First-principles data

Task: estimate the CCSD(T)//ωB97X-D3(BJ) result for ion-pair production in the gas phase (e + IrFCl3 → IrFCl2⁺ + Cl⁻ + e) (remark: not checked against measurements; a ground state's spin is unsure).
Answer: reaction threshold energy from thermochemistry at 0 K 8.63 eV

Task: estimate the r2SCAN+rVV10 result for the reaction Al-O + H2O → Al-OH + H-O of one molecule with one Al-O bond in amorphous Zr2Al2O7 (at one 2.08 Å bond picked as typical, with the attacked Al bonded to 5 O, and the leaving O to 2 Al and 2 Zr at angles of 91°, 94° and 109° to the bond) (remark: barely checked against measurements; a learned potential made the glass; other bonds change too; probably about 0.2 eV too low, to judge by coupled cluster on molecules; the search is unsure in glasses with a metal).
Answer: energy of the transition state with respect to the separated reactants (free molecule and glass) 1.55 eV and E_act with respect to the molecule's most favorable state next to the bond 0.70 eV

Task: estimate the r2SCAN + Boltzmann transport with a constant relaxation time result for Co3ZrB2 (space group #191) (r2SCAN-optimized geometry) (remark: this method missed its lab check on Hall coefficients for a constant mean free path; the lattice has imaginary phonons at 295 K in one or more functionals; the mean Hall coefficient's sign depends on the scattering that is assumed; so anisotropic that a polycrystal's value can lie far from the mean).
Answer: ordinary RH at 295 K (H ∥ a, low-field limit, negative if electron-like) 1.21 ×10⁻¹⁰ m³/C, RH (ordinary, B → 0, B ∥ c, T = 295 K, negative if electron-like) -2.18 ×10⁻¹⁰ m³/C and ordinary ⟨RH⟩ (295 K, B → 0, orientation average) 0.083 ×10⁻¹⁰ m³/C

Q: What does ωB97M-V/SMD//B3LYP-D4 give for the aqueous cleavage of the Si-O bond of Si(OSiH3)2(CH3)-OSiH3 (a cluster model of a low-k organosilicate) by HF with H3PO4 (3 further explicit waters, etchant at 1 mol/L, its parts already together, associative path) (remark: this method missed its lab check)?
A: The ΔGRC relative to isolated reactants (T = 25 °C) is 31.7 kJ/mol, the activation free energy ΔG‡ from the isolated reactants to TS1 at 25 °C (H transfer with formation of the Si-F bond) is 74.4 kJ/mol, the Gibbs free energy at 25 °C of adduct intermediate Int1 referenced to the infinitely separated reactants is 66.6 kJ/mol, the ΔG of the second intermediate vs. separated reactants (adduct, 25 °C) is 51.3 kJ/mol, the ΔG(TS3, Si–O cleavage) vs. separated reactants at 25 °C is 52.6 kJ/mol and the Gibbs free energy change from the separated reactants to the product complex at 25 °C is 22.7 kJ/mol.

Task: estimate the ωB97M-V//ωB97X-D3(BJ) result for the gas-phase dissociative ionization e⁻ + GeH2(PMe3) → GeH2 + PMe3⁺ + 2 e⁻ (remark: not checked against measurements).
Answer: reaction threshold energy from thermochemistry at 0 K 9.16 eV

Task: estimate the rev-vdW-DF2 result for Mo(NO) adsorbed on Mo(321) (remark: a ligand is bound by another atom than usual; some starts fell apart, so it may be short-lived).
Answer: Bader charge on the adsorbate (net) -1.19 e, work function change upon adsorption at one adsorbate per 1.11 nm² 0.08 eV and ω_max of the adsorbate (harmonic) 561 cm⁻¹

Q: What does r2SCAN+rVV10 give for single-layer MoS2 after substitution of 2.9 S/nm² by O (surface area of 1.40 nm² per cell)?
A: The highest occupied state of the slab relative to the vacuum level is -6.09 eV and the conduction band minimum of the slab relative to vacuum is -4.83 eV.

Task: estimate the RPBE result for vacant O site near the junction of Al2O3 with the (001) surface of Ge (0.4 Å into the amorphous Al2O3 from interface 1, the upper (001) face of Ge against Al2O3, total charge 0, reaction: among the atoms of the O vacancy + H2, a step that breaks Ge-H, Ge-H and Al-O and forms Ge-H, Ge-H, Ge-O, O-Al, Al-O and Al-H) (remark: one path at one site in one model; not checked against measurements).
Answer: reaction energy ΔEr (EFS − EIS) 0.15 eV

Task: estimate the PBEsol on rescaled r2SCAN geometries result for chlorine at an interstitial site in AlCo (space group #221) (most stable position, Cl coordination: 4 Co + 2 Al, Cl precursor: HCl, by-product: H2) (remark: not checked against measurements; run without spin, though r2SCAN would give the crystal moments; the small cell strains the interstitial, raising its energy).
Answer: energy of solution ΔE_sol (ZPE not included) 7.65 eV and heat of solution with the ZPE correction calculated in r2SCAN 7.68 eV

Task: estimate the HSE06-D3//r2SCAN+rVV10 result for thiophene adsorbed on bare Ge(100), with buckled dimers (p(2×2)) (adsorbed without dissociation, 0.78/nm²) (remark: the same calculation in r2SCAN+rVV10 missed its lab check).
Answer: adsorption energy (negative if bound) -1.27 eV

Q: What does r2SCAN molecular dynamics give for one impact of a neutral 14.3 eV Xe atom on bare Pt(111) surface (45° off normal, 0 K slab, initial line of flight 1.31 and 1.61 Å from two Pt atoms of the top layer, depth z positive into the slab from the outermost host atom) (remark: one trajectory, not a mean)?
A: The PE gain (t = 1.3 fs) is -0.07 eV, the PE gain (t = 16.5 fs) is -0.11 eV, the PE gain (t = 30.6 fs) is -0.12 eV, the PE gain (t = 44.7 fs) is 0.01 eV, the PE gain (t = 59 fs) is 0.66 eV and the PE gain (t = 73.9 fs) is 2.25 eV.

Task: estimate the harmonic transition-state theory on r2SCAN+rVV10//rev-vdW-DF2 result for the reaction Al(N(CH3)2)2* → Al(N(CH3)2)* + N(CH3)2* on Al-terminated γ-TiAl(110) (remark: the same calculation in rev-vdW-DF2 missed its lab check on barriers; the slab's lower magnetic state isn't used).
Answer: base-10 logarithm of the forward reaction rate constant in s⁻¹ at 200 °C 1.4, base-10 logarithm of the forward reaction rate constant in s⁻¹ at 300 °C 3.7, base-10 logarithm of the forward reaction rate constant in s⁻¹ at 400 °C 5.3 and log10 of the reverse rate coefficient in s⁻¹ per surface site at 300 °C, for unit coverages of the reacting species 9.7

Q: What does harmonic transition-state theory on rev-vdW-DF2 give for the reaction CH4* → CH3* + H* on Al/Ni-terminated NiAl(110) precovered with 5.3 CH3 per nm² (in-plane cell area 0.94 nm²) (remark: this method missed its lab check on clean surfaces' barriers)?
A: The base-10 logarithm of the forward reaction rate constant in s⁻¹ at 200 °C is -3.5, the base-10 logarithm of the forward reaction rate constant in s⁻¹ at 300 °C is -1.0, the base-10 logarithm of the forward reaction rate constant in s⁻¹ at 400 °C is 0.7, the log10 of the reverse rate coefficient in s⁻¹ per surface site at 300 °C, for unit coverages of the reacting species is 5.5 and the log10 of the unblocked reaction probability per gas-surface encounter at 300 °C (no blocking by the layer) is -12.3.

Task: estimate the r2SCAN result for an O atom (bonded to 3 In and 1 Zn; 2.59 Å from the defect) at an O vacancy holding two H (charge 0; as two H on metals; the missing O was bonded to 2 In and 2 Zn; nearest metals Zn at 1.9 Å, In at 2.2 Å, Zn at 2.5 Å, In at 2.5 Å and Zn at 3.0 Å) in amorphous oxide with a metal composition of In:Ga:Zn = 3:1:1 (remark: such values missed their lab check; a learned potential made the glass).
Answer: ¹⁷O C_Q -2.28 MHz and quadrupolar asymmetry 0.63

Task: estimate the HSE06 on r2SCAN geometries result for an O atom (bonded to 3 In and 1 Zn; 2.88 Å from the defect) at an O vacancy (charge 0; the missing O was bonded to 2 In and 1 Ga; nearest metals In at 1.6 Å, In at 1.8 Å, Ga at 2.8 Å, In at 3.2 Å and In at 3.9 Å) in amorphous oxide with a metal composition of In:Ga:Zn = 4:1:1 (remark: such values missed their lab check; a learned potential made the glass; includes a lasting rearrangement of the glass).
Answer: ¹⁷O C_Q 3.04 MHz

Task: estimate the r2SCAN ΔSCF on r2SCAN+rVV10 geometries result for a surface Zr atom (bonded to 6 O, and to S of the adsorbate; 1.7 Å below the adsorbate-free surface's top heavy atom) beside reacted EtSH (split into C2H5S (on Zr) and H (on O)) on hydroxylated monoclinic ZrO2(-111), with 4.5 bridging OH per nm² (coverage 0.75 per nm²) (remark: its lab check passed, but had no case like this; its calibration, in a metal, may not carry over; other products may be lower; less sure for a transition metal in a compound).
Answer: Zr 3d5/2 XPS peak position on a binding-energy scale zeroed at the adsorbate-free surface's vacuum level and calibrated with one measured line 185.89 eV

Q: What does transition-state theory on HSE06-D3(BJ)//r2SCAN+rVV10 give for the reaction [C4H9O3P]H* + MoCl5 → [C4H9O3P]MoCl4* + HCl at a full inhibitor layer of butylphosphonic acid (bound by BuPO3H2 + H* → PC4H10O3* + H2; 5.1 per nm²), less one molecule per cell, on Si(100)-(2×1):H with one H per dimer atom (surface cell area 1.18 nm², p = 10 Pa) (remark: not checked against measurements; from a constrained structure, not a true saddle; its electronic state is in doubt; the true top may be higher; with estimated vibrations)?
A: The Arrhenius Ea of the reaction from the adsorbed state at 400 °C is 0.88 eV, the log10(k/s⁻¹) from the adsorbed state at 400 °C is 6.2 and the log10 of the reaction probability per impingement at T = 400 °C is -6.5.

Q: What does PBEsol on rescaled r2SCAN geometries give for a free-standing (10-10) slab, 1.17 nm thick, of Ru (space group #194) (10 atomic layers thick, both surfaces Ru-terminated and cut 0.78 Å above the subsurface layer, ordered N overlayer of 8.7 atoms nm⁻² on top, T = 300 K, current in the [0001] direction) (remark: not checked against measurements; functionals differ widely on its moments)?
A: The ballistic electrical conductance per unit width with a rigid -0.2 eV shift of the Fermi level is 10.9 G₀/nm, the ballistic electrical conductance per unit width with a rigid -0.1 eV shift of the Fermi level is 11.8 G₀/nm, the ballistic electrical conductance per unit width with a rigid +0.1 eV shift of the Fermi level is 14.1 G₀/nm and the ballistic electrical conductance per unit width with a rigid +0.2 eV shift of the Fermi level is 13.9 G₀/nm.

Q: What does rev-vdW-DF2//r2SCAN+rVV10 give for CO2 on hydroxylated m-HfO2 (-111) with 2.3 on-top OH, 2.3 bridging OH and 2.3 co-adsorbed H2O molecules per nm² (adsorbed without dissociation, 0.76/nm²) (remark: not checked against measurements)?
A: The adsorption energy (negative if bound) is -0.55 eV.

Task: estimate the rev-vdW-DF2 result for NO adsorbed on a silicon-terminated CoSi2(111) slab precovered with 2.7 cobalt atoms per nm² (in-plane cell area 1.12 nm²) (remark: this method missed its lab check on clean surfaces; the program warned about an electronic state).
Answer: adsorption energy E_ads (negative = bound) -2.89 eV and weakening of adsorption relative to the clean surface (positive if weaker) -1.15 eV

Q: What does LDA give for rock-salt MgO with 4 Be for Mg in 16 formula units (one quasi-random cell, (001) film at -2% biaxial strain, space group P1, pseudocubic axes a ≤ b) (remark: not checked against measurements; includes local shifts around the defects)?
A: The average polar displacement of Mg along a is 0.032 Å, the b component of the average Mg polar displacement is 0.037 Å, the average c-axis polar displacement of magnesium atoms is 0.079 Å and the ionic polarisation (point-charge model, formal valences) is 47.2 μC cm⁻².

Task: estimate the r2SCAN+rVV10//rev-vdW-DF2 result for ZrBr3 (space group P63/mcm) (remark: not checked against measurements; has imaginary modes; open d shells are described poorly without a U).
Answer: E_f (from solid Zr and Br₂ gas) -1.82 eV per atom

Q: What does r2SCAN+rVV10//rev-vdW-DF2 give for Rh(111) with adsorbed cyclo-CH2CH2CH2CH2CH2CH2CH2CH (remark: the same calculation in rev-vdW-DF2 missed its lab check; the slab's lower magnetic state isn't used)?
A: The ΔEf [CH4(g)/H2(g) reference] is 5.66 eV.

Task: estimate the r2SCAN-D4/SMD//B3LYP-D4 with no outer waters result for the aqueous conversion of [CdCl3(H2O)3]⁻ (distorted octahedral, singlet) to [CdCl3(H2O)2]⁻ (trigonal bipyramidal, singlet) (balanced with H2O(l)) (remark: not checked against measurements).
Answer: change in standard Gibbs free energy at 25 °C -13.6 kJ/mol

Q: What does ωB97X-D3(BJ) give for the gas-phase reaction MoO2Br2 + Si(OSiH3)3 → MoO2Br + SiBr(OSiH3)3 (second reactant: a molecular model of an E′ centre, which is a threefold Si with an unpaired electron; surface modeled: silica)?
A: The internuclear separation of the reacting Mo–Br bond in the first reactant is 2.38 Å, the Mayer bond index for the Mo-Br bond that reacts in the first reactant is 1.03 and the atomic charge of Mo in the first reactant from Hirshfeld population analysis is 0.83 e.

Task: estimate the r2SCAN+rVV10 result for Nb on W's site in free-standing monolayer 2H-WSe2 (remark: depends on the cell's size; a carrier spreads over the cell; a lower bound, as the guest's own compounds aren't counted; not checked against measurements).
Answer: E_form of the neutral defect, W-rich, Nb reference: bcc bulk -0.96 eV and E_form of the neutral defect, Se-rich, Nb reference: bcc bulk -2.59 eV

Task: estimate the r2SCAN result for a near-interface carbon interstitial in SiO2/4H-SiC(11-20) (6.4 Å into the 4H-SiC from interface 1, bonded to 1 C + 2 Si at charge +2, bonded to 1 C + 3 Si at charge -2, Fermi level at the VBM of 4H-SiC, against graphite) (remark: one site in one model; not checked against measurements).
Answer: E_f (q = +2) 4.62 eV, E_f (q = +1) 5.19 eV, E_f (q = 0) 6.39 eV, E_f (q = -1) 8.48 eV and E_f (q = -2) 10.86 eV

Q: What does DD-PBE0 give for an H-occupied O vacancy in amorphous Ga-Zn oxide with Ga:Zn = 2:1 (remark: a learned potential made the glass; not checked against measurements)?
A: The site-to-site spread (SD) of the lowest single-jump barrier, metal-site H to OH, q = +1 is 0.34 eV and the std. dev. of the lowest single-hop energy barrier over sites, H migration among metal sites, charge state +1 is 0.66 eV.

Task: estimate the ωB97X-D3(BJ) result for gaseous BCl2(NMe3)⁻ (singlet, in loosely held pieces, anion of: dichloro(trimethylamine)boron).
Answer: B partial atomic charge (Hirshfeld) -0.27 e, minimum Hirshfeld charge on a single Cl atom -0.31 e and maximum Cl partial atomic charge (Hirshfeld) -0.30 e

Task: estimate the rev-vdW-DF2 result for the reaction Co(iPr-amd)* → Co* + iPr-amd* on Co(0001) (iPr-amd: N,N'-diisopropylacetamidinate) (remark: this method missed its lab check).
Answer: activation energy from the adsorbed reactant 0.55 eV

Task: estimate the r2SCAN+rVV10 result for the reaction [C5H9O2]* + HfCl4 → Cl* + [C5H9O2]HfCl3 at a full inhibitor layer of pivalic acid (bound by tBuCOOH + OH* → C5H9O2* + H2O; 2.8 per nm²), less one molecule per cell, on amorphous SiO2 with 4.1×10¹⁴ OH/cm² (A = 1.45 nm² per cell) (remark: not checked against measurements; one patch of a glass that a learned potential made; the slab has a lower form).
Answer: ETS relative to the separated reactants 0.36 eV, ΔE‡ (from the adsorbed state) 1.55 eV, ΔE_rxn (separated reactants → adsorbed products) -0.48 eV and reaction energy from the separated reactants to the separated products 0.19 eV

Q: What does ωB97M-V//PBE0-D3(BJ) give for the gas-phase reaction SiMe(NMe2)3 + H2O → SiMe(NMe2)2(OH) + HNMe2 (remark: not checked against measurements; the barrier from the reactants' complex may be much higher)?
A: The enthalpy of activation, ΔH‡, at T = 298 K for a single step, with separated reactants as the zero of enthalpy is 89.9 kJ/mol, the one-step free-energy barrier at T = 298 K and p = 1 bar, measured from the isolated reactants is 141 kJ/mol, the one-step free-energy barrier at T = 500 K and p = 1 bar, measured from the isolated reactants is 174 kJ/mol and the one-step free-energy barrier at T = 700 K and p = 1 bar, measured from the isolated reactants is 206 kJ/mol.